Relaxed structures from a DFT study of Cu on Si's site at the C core of the 90° Shockley partial in SiC (F-43m)

They can include metastable forms and reference structures, such as a clean host or a free molecule. Learned potentials proposed many of the starting structures, and made any amorphous part.

The defect in the dipole's cell (C288CuSi287, net moment 1 μB), relaxed in r2SCAN:
576
Lattice="15.0888 -15.1411 0.0158 16.9147 15.1411 -0.0209 0 0 12.3218" pbc="T T T"
Si 17.453 -12.285 0.012
Si 13.827 -9.786 0.009
C 8.44 -7.879 0.016
C 13.82 -7.888 0.006
Si 15.607 -7.257 0.006
C 15.649 -5.365 0.005
C 20.937 -5.374 0.006
Si 22.712 -4.779 0.022
Si 6.601 -4.691 0.011
Si 17.438 -4.733 0.003
C 27.863 -2.953 0.021
C 22.783 -2.884 0.026
C 6.525 -2.8 0.006
C 17.549 -2.844 0
Si 2.874 -2.193 0.013
Si 14.038 -2.199 0.002
C 2.613 -0.307 0.034
C 14.297 -0.316 0.003
Si 0.807 0.32 0.006
Si 6.049 0.363 0.017
C 27.231 2.128 -0.004
C 16.276 2.21 -0.003
Si 18.076 2.844 -0.007
Si 23.51 2.774 0.044
Si 12.823 2.895 -0.001
C 18.151 4.734 -0.001
C 23.531 4.707 0.034
C 12.866 4.76 0.005
Si 25.339 5.331 0.003
Si 14.629 5.372 0.002
Si 19.947 5.36 0.003
C 9.34 7.24 -0.003
C 14.638 7.248 0.007
C 19.965 7.257 0.002
Si 11.105 7.844 0.02
Si 16.401 7.884 0
Si 21.754 7.896 0.006
C 11.085 9.707 0.048
C 16.366 9.771 -0.002
C 21.73 9.796 -0.003
Si 12.838 10.331 0.012
Si 18.129 10.409 -0.006
C 18.032 12.298 -0.012
Si 14.477 12.897 -0.012
Si 10.914 0.499 0.138
Si 24.564 -2.308 0.162
C 25.179 -0.577 0.847
Si 8.813 0.505 1.166
C 9.412 -2.731 1.448
C 26.641 -0.528 1.393
C 13.04 -12.941 1.545
Si 14.805 -12.298 1.549
C 14.732 -10.409 1.548
C 20.029 -10.366 1.53
Si 16.502 -9.772 1.547
C 11.128 -7.889 1.546
C 16.491 -7.885 1.545
C 21.776 -7.881 1.538
Si 12.928 -7.256 1.547
Si 23.547 -7.295 1.55
Si 18.263 -7.25 1.544
C 12.969 -5.354 1.547
C 18.298 -5.367 1.543
C 7.55 -5.293 1.547
Si 20.074 -4.75 1.545
Si 9.369 -4.66 1.508
Si 14.775 -4.731 1.545
C 20.164 -2.865 1.538
C 14.885 -2.838 1.547
Si 11.341 -2.152 1.526
Si 16.703 -2.204 1.538
C 22.199 -0.377 1.484
C 16.942 -0.318 1.524
Si 18.767 0.314 1.495
Si 30.169 0.306 1.517
C 3.257 2.23 1.534
C 13.646 2.217 1.54
C 18.955 2.202 1.527
C 8.446 2.319 1.466
Si 26.259 2.72 1.547
Si 15.423 2.847 1.539
Si 20.785 2.81 1.531
Si 4.979 2.905 1.517
Si 10.198 2.945 1.524
C 15.495 4.733 1.542
C 20.84 4.715 1.541
C 26.238 4.663 1.536
C 10.218 4.793 1.538
Si 6.695 5.403 1.507
Si 11.988 5.376 1.545
Si 17.273 5.367 1.54
C 17.291 7.258 1.541
Si 19.07 7.894 1.54
C 19.041 9.789 1.537
Si 15.467 10.389 1.54
Si 20.821 10.436 1.536
C 15.377 12.274 1.531
Si 17.112 12.929 1.527
C 16.885 14.819 1.521
Si 11.125 -9.808 1.55
Si 7.543 -7.227 1.558
C 23.546 -5.445 1.559
Si 25.296 -4.847 1.626
C 3.825 -2.809 1.556
Si 27.003 -2.369 1.576
Si 21.942 -2.267 1.554
Si 5.61 -2.141 1.569
C 5.335 -0.254 1.614
C 11.758 -0.3 1.589
Si 3.478 0.345 1.565
Si 13.502 0.326 1.558
C 24.374 2.116 1.637
Si 22.646 5.343 1.566
C 11.99 7.238 1.557
C 22.662 7.265 1.551
Si 13.752 7.862 1.55
C 13.721 9.734 1.556
C 25.281 -3.001 1.725
Si 23.929 0.249 1.915
C 9.092 -0.276 2.894
Si 8.602 -2.103 3.021
C 29.294 -0.342 3.028
Si 21.346 0.272 3.014
Si 27.433 0.257 2.993
Si 7.576 2.948 3.014
C 7.578 4.802 3.042
C 15.709 -12.927 3.089
Si 17.46 -12.286 3.093
C 12.047 -10.423 3.088
C 17.392 -10.402 3.087
Si 13.831 -9.784 3.087
Si 19.147 -9.76 3.081
C 8.441 -7.882 3.094
C 13.823 -7.888 3.086
C 19.132 -7.887 3.083
Si 15.608 -7.257 3.085
Si 20.896 -7.273 3.08
Si 10.236 -7.231 3.083
C 15.649 -5.366 3.084
C 20.909 -5.414 3.085
C 10.258 -5.302 3.07
Si 22.675 -4.843 3.093
Si 12.083 -4.705 3.086
Si 17.436 -4.735 3.082
Si 6.653 -4.633 3.093
C 22.686 -3.016 3.091
C 27.869 -2.923 3.122
C 12.168 -2.806 3.095
C 17.543 -2.847 3.078
C 6.647 -2.665 3.092
Si 2.868 -2.195 3.09
Si 14.028 -2.193 3.089
Si 19.334 -2.222 3.075
C 2.622 -0.305 3.089
C 14.299 -0.31 3.11
C 19.554 -0.333 3.052
Si 0.82 0.323 3.073
Si 10.865 0.345 3.091
Si 16.107 0.322 3.083
C 11.013 2.236 3.059
C 16.283 2.209 3.077
C 21.655 2.16 3.09
C 27.24 2.158 3.065
C 5.819 2.353 3.069
Si 18.082 2.842 3.071
Si 29.028 2.818 3.061
Si 12.788 2.851 3.076
C 12.846 4.731 3.083
C 18.156 4.736 3.077
C 23.541 4.688 3.124
Si 25.349 5.329 3.083
Si 9.341 5.398 3.073
Si 14.618 5.357 3.082
Si 19.952 5.363 3.079
C 14.632 7.236 3.087
C 9.339 7.252 3.083
C 19.975 7.269 3.079
Si 11.109 7.842 3.103
Si 16.397 7.879 3.081
Si 21.768 7.914 3.084
C 11.096 9.696 3.132
C 16.364 9.767 3.08
C 21.762 9.837 3.076
Si 12.838 10.343 3.103
Si 18.126 10.407 3.075
C 18.028 12.296 3.067
Si 14.479 12.91 3.067
Si 6.012 0.503 3.216
Si 23.529 2.766 3.177
Si 24.366 -2.343 3.275
C 23.834 -0.509 3.764
Si 8.105 0.511 4.25
C 22.301 -0.498 4.409
C 8.436 2.321 4.549
C 13.035 -12.94 4.625
Si 14.804 -12.301 4.63
C 14.731 -10.41 4.629
C 20.027 -10.362 4.631
Si 11.147 -9.781 4.629
Si 16.501 -9.774 4.628
C 11.14 -7.872 4.623
C 16.489 -7.887 4.626
C 21.779 -7.879 4.621
Si 18.259 -7.255 4.623
Si 23.548 -7.283 4.638
Si 7.543 -7.228 4.635
Si 12.935 -7.249 4.625
C 12.974 -5.352 4.622
C 18.291 -5.375 4.624
C 23.549 -5.428 4.645
C 7.55 -5.297 4.632
Si 20.064 -4.766 4.623
Si 9.366 -4.662 4.623
Si 14.779 -4.731 4.624
C 20.141 -2.891 4.62
C 3.808 -2.827 4.624
C 14.891 -2.842 4.623
C 9.405 -2.733 4.619
Si 21.911 -2.326 4.613
Si 26.97 -2.279 4.641
Si 16.704 -2.205 4.62
Si 5.576 -2.142 4.629
C 26.74 -0.386 4.563
C 16.943 -0.32 4.618
Si 3.416 0.337 4.648
Si 13.438 0.337 4.647
Si 18.744 0.317 4.599
Si 30.161 0.307 4.581
C 3.249 2.23 4.623
C 13.634 2.218 4.62
C 18.946 2.206 4.613
Si 15.421 2.843 4.616
Si 20.77 2.826 4.615
Si 26.338 2.809 4.636
Si 4.975 2.911 4.621
Si 10.192 2.9 4.598
C 15.492 4.729 4.62
C 20.835 4.726 4.622
C 26.277 4.714 4.62
C 10.214 4.766 4.609
Si 6.697 5.401 4.594
Si 11.983 5.366 4.626
Si 17.272 5.364 4.617
Si 22.642 5.35 4.642
C 11.989 7.231 4.639
C 17.29 7.254 4.619
C 22.661 7.267 4.626
Si 13.751 7.858 4.629
Si 19.068 7.89 4.618
C 13.724 9.73 4.633
C 19.038 9.783 4.614
Si 15.468 10.391 4.62
Si 20.815 10.428 4.613
C 15.379 12.28 4.61
Si 17.116 12.931 4.607
C 16.894 14.823 4.59
Si 25.306 -4.827 4.686
C 25.285 -2.975 4.746
Si 11.298 -2.155 4.651
C 5.162 -0.28 4.683
C 11.577 -0.27 4.694
C 24.555 2.149 4.735
Si 24.996 0.264 4.966
C 7.825 -0.282 5.961
Si 21.506 0.268 6.04
Si 8.321 -2.136 6.093
C 19.633 -0.335 6.1
C 29.363 -0.344 6.133
Si 27.57 0.26 6.096
C 21.682 2.167 6.13
C 5.871 2.258 6.145
Si 7.585 2.935 6.102
C 7.577 4.791 6.128
Si 9.343 5.386 6.148
C 18.035 12.298 6.15
Si 14.478 12.903 6.149
C 15.704 -12.927 6.174
Si 17.454 -12.284 6.174
C 12.05 -10.416 6.172
C 17.392 -10.397 6.169
Si 13.833 -9.779 6.171
Si 19.145 -9.742 6.163
C 8.442 -7.877 6.176
C 13.823 -7.884 6.168
C 19.137 -7.868 6.164
Si 15.608 -7.255 6.167
Si 20.907 -7.253 6.162
Si 10.241 -7.239 6.164
C 15.648 -5.364 6.166
C 20.932 -5.379 6.167
C 10.274 -5.327 6.151
Si 22.705 -4.784 6.184
Si 6.601 -4.69 6.171
Si 12.093 -4.716 6.162
Si 17.436 -4.734 6.164
C 22.76 -2.897 6.185
C 27.856 -2.926 6.173
C 6.526 -2.8 6.167
C 12.199 -2.824 6.161
C 17.544 -2.844 6.161
Si 2.876 -2.193 6.174
Si 14.038 -2.199 6.163
Si 19.342 -2.219 6.152
C 2.615 -0.306 6.196
C 14.298 -0.316 6.164
Si 0.81 0.322 6.17
Si 16.097 0.321 6.151
Si 6.049 0.363 6.178
C 16.276 2.209 6.157
C 27.262 2.156 6.169
C 11.069 2.344 6.153
Si 18.075 2.843 6.151
Si 23.536 2.774 6.212
Si 29.039 2.828 6.158
Si 12.823 2.895 6.16
C 18.15 4.734 6.158
C 23.542 4.697 6.18
C 12.867 4.76 6.166
Si 25.348 5.335 6.163
Si 14.63 5.371 6.163
Si 19.945 5.361 6.16
C 9.341 7.241 6.158
C 14.64 7.246 6.167
C 19.964 7.259 6.16
Si 11.106 7.848 6.181
Si 16.402 7.884 6.161
Si 21.752 7.899 6.163
C 11.087 9.711 6.209
C 16.368 9.77 6.159
C 21.73 9.798 6.155
Si 12.835 10.346 6.169
Si 18.13 10.409 6.155
Si 24.53 -2.319 6.336
Si 10.914 0.499 6.299
C 25.063 -0.495 6.775
Si 8.813 0.505 7.327
C 26.591 -0.504 7.486
C 9.412 -2.73 7.61
C 22.17 -0.371 7.637
C 8.446 2.319 7.627
C 13.044 -12.94 7.712
Si 14.807 -12.298 7.715
C 14.733 -10.408 7.711
C 20.029 -10.365 7.692
Si 11.125 -9.806 7.713
Si 16.502 -9.772 7.709
C 11.129 -7.887 7.708
C 16.491 -7.885 7.707
C 21.777 -7.88 7.699
Si 12.929 -7.255 7.709
Si 23.548 -7.293 7.711
Si 7.543 -7.224 7.717
Si 18.262 -7.25 7.705
C 12.969 -5.353 7.708
C 18.297 -5.367 7.704
C 23.548 -5.443 7.72
C 7.551 -5.291 7.707
Si 9.369 -4.659 7.669
Si 14.775 -4.73 7.707
Si 20.073 -4.75 7.706
C 20.159 -2.865 7.7
C 3.826 -2.809 7.718
C 14.885 -2.837 7.709
Si 21.934 -2.262 7.712
Si 26.978 -2.342 7.719
Si 11.341 -2.152 7.688
Si 16.703 -2.204 7.701
Si 5.611 -2.141 7.73
C 16.942 -0.318 7.688
Si 3.479 0.345 7.727
Si 13.503 0.326 7.719
Si 18.767 0.314 7.659
Si 30.169 0.307 7.68
C 3.257 2.23 7.696
C 13.646 2.217 7.701
C 18.954 2.202 7.684
Si 26.257 2.726 7.713
Si 15.424 2.846 7.7
Si 20.782 2.817 7.684
Si 4.979 2.905 7.678
Si 10.198 2.945 7.685
C 15.495 4.732 7.702
C 20.839 4.721 7.695
C 26.238 4.668 7.699
C 10.218 4.793 7.699
Si 6.695 5.403 7.669
Si 11.989 5.376 7.705
Si 17.274 5.367 7.7
Si 22.644 5.353 7.715
C 11.99 7.238 7.717
C 17.291 7.257 7.701
C 22.661 7.27 7.702
Si 13.752 7.862 7.707
Si 19.071 7.894 7.7
C 13.722 9.734 7.707
C 19.042 9.789 7.698
Si 15.467 10.389 7.699
Si 20.821 10.436 7.696
C 15.377 12.274 7.688
Si 17.112 12.929 7.688
C 16.885 14.82 7.684
Si 25.299 -4.841 7.787
C 5.335 -0.254 7.775
C 11.758 -0.3 7.75
C 24.364 2.137 7.801
C 25.275 -2.997 7.876
Si 23.917 0.278 7.999
C 9.092 -0.276 9.055
Si 27.372 0.23 9.148
C 17.392 -10.401 9.249
Si 13.826 -9.788 9.249
Si 19.148 -9.758 9.242
C 13.821 -7.891 9.247
C 19.134 -7.884 9.244
Si 15.607 -7.258 9.246
Si 20.899 -7.269 9.241
Si 10.235 -7.23 9.244
C 15.65 -5.367 9.245
C 20.913 -5.407 9.245
C 10.259 -5.301 9.232
Si 12.083 -4.705 9.248
Si 17.437 -4.734 9.244
C 22.699 -3 9.25
C 17.546 -2.846 9.242
Si 19.338 -2.219 9.238
Si 8.603 -2.102 9.182
C 19.563 -0.33 9.22
C 29.274 -0.348 9.178
Si 0.818 0.322 9.236
Si 16.108 0.322 9.247
Si 21.355 0.291 9.172
C 27.218 2.139 9.23
C 11.013 2.236 9.22
C 16.283 2.21 9.237
C 21.64 2.178 9.243
C 5.82 2.353 9.23
Si 18.082 2.842 9.231
Si 29.013 2.805 9.226
Si 7.576 2.948 9.175
Si 12.789 2.851 9.236
C 12.846 4.731 9.244
C 18.157 4.736 9.237
C 7.578 4.802 9.203
Si 25.34 5.335 9.242
Si 9.341 5.398 9.234
Si 14.619 5.357 9.242
Si 19.953 5.364 9.239
C 14.631 7.237 9.246
C 9.338 7.251 9.243
C 19.976 7.269 9.239
Si 16.397 7.879 9.242
Si 21.769 7.915 9.243
C 16.363 9.766 9.239
C 21.762 9.837 9.236
Si 18.126 10.407 9.236
C 18.027 12.295 9.228
Si 14.47 12.905 9.22
C 15.71 -12.928 9.253
Si 17.46 -12.286 9.255
C 12.039 -10.432 9.25
C 8.44 -7.877 9.255
Si 22.681 -4.836 9.253
Si 6.653 -4.632 9.254
C 27.865 -2.939 9.256
C 12.169 -2.806 9.257
C 6.647 -2.665 9.253
Si 2.867 -2.196 9.252
Si 14.029 -2.192 9.252
C 2.621 -0.305 9.251
C 14.3 -0.309 9.272
Si 10.865 0.346 9.252
Si 23.496 2.809 9.324
C 23.526 4.722 9.266
Si 11.109 7.841 9.263
C 11.095 9.692 9.291
Si 12.837 10.336 9.251
Si 24.393 -2.327 9.426
Si 6.012 0.503 9.377
C 23.823 -0.468 9.807
Si 8.105 0.511 10.411
C 22.361 -0.477 10.552
C 26.773 -0.503 10.721
Si 30.142 0.299 10.738
C 8.436 2.321 10.71
C 16.884 14.821 10.75
C 13.027 -12.948 10.785
Si 14.798 -12.305 10.79
C 14.728 -10.413 10.79
C 20.027 -10.362 10.792
Si 11.135 -9.792 10.789
Si 16.499 -9.775 10.788
C 11.135 -7.879 10.783
C 16.489 -7.887 10.787
C 21.778 -7.878 10.782
Si 12.932 -7.253 10.786
Si 18.261 -7.252 10.784
Si 23.547 -7.284 10.798
Si 7.542 -7.227 10.797
C 12.973 -5.355 10.783
C 18.296 -5.371 10.785
C 23.548 -5.428 10.805
C 7.55 -5.296 10.794
Si 20.071 -4.759 10.784
Si 25.304 -4.834 10.845
Si 9.366 -4.662 10.784
Si 14.778 -4.732 10.785
C 20.158 -2.88 10.782
C 3.807 -2.828 10.786
C 14.892 -2.842 10.785
C 9.405 -2.733 10.78
Si 21.936 -2.313 10.775
Si 26.996 -2.324 10.796
Si 11.298 -2.155 10.812
Si 16.706 -2.204 10.782
Si 5.575 -2.142 10.79
C 5.161 -0.28 10.844
C 16.947 -0.319 10.781
Si 3.416 0.336 10.809
Si 13.438 0.338 10.808
Si 18.75 0.318 10.764
C 3.25 2.23 10.784
C 13.635 2.219 10.781
C 18.943 2.208 10.775
Si 15.421 2.844 10.777
Si 20.764 2.829 10.776
Si 26.279 2.78 10.784
Si 4.975 2.911 10.782
Si 10.192 2.899 10.759
C 15.493 4.73 10.781
C 20.834 4.728 10.784
C 26.259 4.704 10.779
C 10.214 4.765 10.77
Si 6.697 5.401 10.754
Si 11.983 5.365 10.787
Si 17.273 5.364 10.779
Si 22.64 5.357 10.805
C 11.988 7.229 10.799
C 17.29 7.254 10.781
C 22.66 7.272 10.789
Si 13.751 7.856 10.788
Si 19.069 7.889 10.78
C 13.722 9.727 10.79
C 19.038 9.782 10.775
Si 15.466 10.389 10.779
Si 20.815 10.426 10.775
C 15.374 12.278 10.767
Si 17.111 12.93 10.766
C 25.291 -2.978 10.901
C 11.577 -0.27 10.855
C 24.434 2.249 10.855
Cu 25.033 0.383 11.066
C 7.824 -0.283 12.122
Si 27.531 0.22 12.246
Si 21.533 0.275 12.208
C 15.703 -12.928 12.332
C 12.041 -10.427 12.33
C 17.392 -10.397 12.329
Si 19.146 -9.741 12.324
C 19.139 -7.866 12.324
Si 20.909 -7.251 12.322
Si 10.239 -7.242 12.325
C 10.273 -5.328 12.311
Si 12.092 -4.717 12.323
C 12.198 -2.825 12.322
Si 19.35 -2.216 12.313
Si 8.321 -2.136 12.254
C 29.352 -0.351 12.297
C 19.651 -0.334 12.261
Si 16.096 0.322 12.312
C 21.669 2.166 12.296
C 5.871 2.258 12.306
C 11.07 2.344 12.314
Si 29.02 2.812 12.311
Si 7.585 2.934 12.263
C 7.577 4.79 12.289
Si 9.342 5.385 12.308
